| Compound | Symmetry | Theory | Enthalpy of formation [eV/atom] |
|---|---|---|---|
| Al$_{7}$RuWSi$_{15}$O$_{48}$ | #1 | r2SCAN+rVV10 | -2.78 |
| Nb2N3 | Pnma | LDA | -1.34 |